monoclinic Co₂Al₉(101)/monoclinic NdCuS₂(001) interface by r2SCAN+rVV10 with HSE06 band edges (remark: this method failed a lab check: a barrier's change between two metals on one substrate; 4f levels left out) → barrier height ΦBn 0.81 eV, barrier height ΦBp 1.26 eV
cubic NdHg(100)/monoclinic Ga₂O₃(100) interface by r2SCAN+rVV10 with HSE06 band edges (remark: this method failed a lab check: a barrier's change between two metals on one substrate; 4f levels left out) → barrier height ΦBn -0.10 eV, barrier height ΦBp 4.27 eV
MnSi on Si(110), with segregated Pt by r2SCAN with HSE06 band edges (remark: this method failed its lab check) → barrier height ΦBn 0.62 eV, barrier height ΦBp 0.50 eV
monolayer GaS on Cu3Au(111) by r2SCAN+rVV10 with HSE06 band edges (remark: this method failed a lab check: a barrier's change between two contacts, against spectra) → barrier height ΦBn 0.577 eV, barrier height ΦBp 2.698 eV
orthorhombic Cu₃Al(001)/tetragonal BaTiO₃(100) interface by r2SCAN+rVV10 with HSE06 band edges (remark: this method failed a lab check: a barrier's change between two metals on one substrate) → barrier height ΦBn 0.15 eV, barrier height ΦBp 3.13 eV
TiSb₂/4H-SiC(0001) by r2SCAN with HSE06 band edges (remark: this method failed its lab check) → barrier height ΦBn 1.25 eV, barrier height ΦBp 1.89 eV
Pa-3 CoS2(100) on Pnma Ca2GeO4(010) by r2SCAN+rVV10 with HSE06 band edges (remark: this method failed a lab check: a barrier's change between two metals on one substrate) → barrier height ΦBn 2.53 eV, barrier height ΦBp 2.92 eV
Ca₅Si₃/Si(110), with interfacial B by r2SCAN with HSE06 band edges (remark: this method failed its lab check) → barrier height ΦBn 0.67 eV, barrier height ΦBp 0.45 eV
tetragonal TiSb₂(101)/tetragonal AlGaAs₂(112) [zincblende (110)] interface by r2SCAN+rVV10 with HSE06 band edges (remark: this method failed a lab check: a barrier's change between two metals on one substrate) → barrier height ΦBn 0.94 eV, barrier height ΦBp 0.81 eV
cubic Co(100)/trigonal Hf₂N₂S(011̄1) interface by r2SCAN+rVV10 with HSE06 band edges (remark: this method failed a lab check: a barrier's change between two metals on one substrate) → barrier height ΦBn 0.35 eV, barrier height ΦBp 1.40 eV
cubic ThN(100)/monoclinic SrBi₂O₄(100) interface by r2SCAN+rVV10 with HSE06 band edges (remark: this method failed a lab check: a barrier's change between two metals on one substrate) → barrier height ΦBn 0.08 eV, barrier height ΦBp 3.45 eV
hexagonal NbB₂(101̄1)/tetragonal AgGaTe₂(110) interface by r2SCAN+rVV10 with HSE06 band edges (remark: this method failed a lab check: a barrier's change between two metals on one substrate) → barrier height ΦBn 0.22 eV, barrier height ΦBp 0.84 eV
Ni(001) on NaTaO3(001) (orthorhombic perovskite structure) by r2SCAN+rVV10 with HSE06 band edges → barrier height ΦBn 0.36 eV
Pm-3n V3Sn(100) on R-3c Al2O3(01-12) by r2SCAN+rVV10 with HSE06 band edges (remark: this method failed a lab check: a barrier's change between two metals on one substrate) → barrier height ΦBn 2.99 eV, barrier height ΦBp 5.21 eV
monolayer MoSSe (S side down) on In(101) by r2SCAN+rVV10 with HSE06 band edges (remark: this method failed a lab check: a barrier's change between two contacts, against spectra) → barrier height ΦBn 0.166 eV, barrier height ΦBp 1.781 eV
cubic LaRh₂(110)/orthorhombic CaZrO₃(100) interface by r2SCAN+rVV10 with HSE06 band edges (remark: this method failed a lab check: a barrier's change between two metals on one substrate) → barrier height ΦBn 1.19 eV, barrier height ΦBp 4.45 eV
film of a-BaTiO₃ on 4H-SiC by r2SCAN with hybrid band edges (remark: a learned potential made the glass; this method failed a lab check: barrier for electrons) → CBO (barrier for electrons) 0.395 eV
TaSi₂/CdS(0001) by r2SCAN with HSE06 band edges (remark: this method failed a lab check: a barrier's change between two contacts on one III–V crystal; this method failed a lab check: a barrier's change between two nitrides or other such compounds on Si or Ge) → barrier height ΦBn 0.03 eV, barrier height ΦBp 2.13 eV
hexagonal C(0001)/SiC(110) [F4̄3m] interface by r2SCAN+rVV10 with HSE06 band edges (remark: this method failed a lab check: a barrier's change between two metals on one substrate) → barrier height ΦBn 0.67 eV, barrier height ΦBp 1.56 eV [expt.: C on SiC (4H): Schottky barrier for electrons = 0.85 eV (few-layer graphene contact, exfoliated), Schottky barrier for holes = 2.7 eV (graphite multilayer contact, solid state graphitization)]
tetragonal Nb₅Si₃(100)/tetragonal Cu₂ZnGeS₄(001) interface by r2SCAN+rVV10 with HSE06 band edges (remark: this method failed a lab check: a barrier's change between two metals on one substrate) → barrier height ΦBn 1.12 eV, barrier height ΦBp 0.54 eV
hexagonal WC(112̄0)/cubic CaO(100) interface by r2SCAN+rVV10 with HSE06 band edges (remark: this method failed a lab check: a barrier's change between two metals on one substrate) → barrier height ΦBn 1.78 eV, barrier height ΦBp 3.53 eV
AuAl₂/AlAs(001) by r2SCAN with HSE06 band edges (remark: this method failed a lab check: a barrier's change between two contacts on one III–V crystal; this method failed a lab check: a barrier's change between two nitrides or other such compounds on Si or Ge) → barrier height ΦBn 1.09 eV, barrier height ΦBp 0.90 eV
SrVO₃/AlAs(001) by r2SCAN with HSE06 band edges (remark: this method failed its lab check) → barrier height ΦBn 1.43 eV, barrier height ΦBp 0.56 eV
HfSiO₄(100) with a Cu(001) overlayer by r2SCAN+rVV10 with HSE06 band edges → barrier height ΦBn 2.57 eV
Hf2Cu on CdS(0001) by r2SCAN with HSE06 band edges (remark: this method failed its lab check) → barrier height ΦBn -0.03 eV, barrier height ΦBp 2.20 eV
tetragonal NbAs(101)/trigonal HfSe₂(0001) interface by r2SCAN+rVV10 with HSE06 band edges (remark: this method failed a lab check: a barrier's change between two metals on one substrate) → barrier height ΦBn 0.18 eV, barrier height ΦBp 0.82 eV
ZnAl₂O₄(001) with a Mo(110) overlayer by r2SCAN+rVV10 with HSE06 band edges → barrier height ΦBn 2.21 eV
IrTe₂/AlGaAs₂(110) by r2SCAN with HSE06 band edges (remark: this method failed its lab check) → barrier height ΦBn 0.95 eV, barrier height ΦBp 0.79 eV
Pt(001) on C(110) (diamond structure) by r2SCAN+rVV10 with HSE06 band edges → barrier height ΦBn 3.96 eV
LaGa2 on GaN(000-1) by r2SCAN with HSE06 band edges (remark: this method failed its lab check) → barrier height ΦBn 0.92 eV, barrier height ΦBp 2.23 eV
rhombohedral Ti₂O₃(0001)/hexagonal Li₃P(101̄0) interface by r2SCAN+rVV10 with HSE06 band edges (remark: this method failed a lab check: a barrier's change between two metals on one substrate) → barrier height ΦBn -0.40 eV, barrier height ΦBp 1.69 eV
VNi₃/GaP(100) by r2SCAN with HSE06 band edges (remark: this method failed its lab check) → barrier height ΦBn 1.28 eV, barrier height ΦBp 0.96 eV